Sn4SSe2Te in R3m by HSE06 (remark: doubtful: the cells may differ in a second way, such as a distortion that only some of them made, so their differences needn't come from the stated change) => calculated bandgap energy 0.34 eV
AlGa3N4 in P-43m by DD-r²SCANH => calculated bandgap energy 4.10 eV; vs measured: Al0.25Ga0.75N (alloy): optical gap 4.2 eV (film, nanostructure, 10 K, approximate absorption edge, waveguide layer in GaN quantum dot heterostructure, photoluminescence excitation)
AlTi2C MAX phase by LDA => calculated bandgap energy 0.00 eV; vs measured: band gap 0 eV (MAX phase, a metal, no gap)
OsKF6 in R-3 by r²SCANh => calculated bandgap energy 3.23 eV
MgPb2SnSe3S in Pm by PBEsol => calculated bandgap energy 0.00 eV
ZrTe2S in P21/m by rVV10 => calculated bandgap energy 0.00 eV
TiHfSi2O8 in I-4m2 by evGW0@r²SCAN => calculated bandgap energy 5.23 eV
θ-TaN, +0.75% biaxial strain in the (10-10) plane by r2SCAN => calculated bandgap energy 0.00 eV; vs measured: unstrained TaN (ε, hexagonal B35): band gap 0 eV (a metal, no gap)
AlMg2In3Y3La3 in Imm2 by HSE06 => calculated bandgap energy 0.00 eV
KCl in Cmcm by r2SCAN => calculated bandgap energy 5.35 eV; vs measured: KCl (NaCl structure, Fm-3m): band gap 8.5 eV (approximate value)
Zr2ScZn in P4mm, on the lattice of MgScZr2 by r2SCAN => calculated bandgap energy 0.00 eV
AlAu2 in Fm-3m by HISS => calculated bandgap energy 0.00 eV; vs measured: AlAu2 (phase not stated): band gap 0 eV (metallic, no gap)
Sr3Ra3S5O in Cm by LDA => calculated bandgap energy 2.12 eV
SnMgPAs in Cc by revPBE0 => calculated bandgap energy 2.29 eV
AgZrSi in P-6m2 by TPSS => calculated bandgap energy 0.00 eV
AlGa2Te3 in C2/m, +2.4% uniaxial strain along [010] by r²SCAN0 => calculated bandgap energy 2.50 eV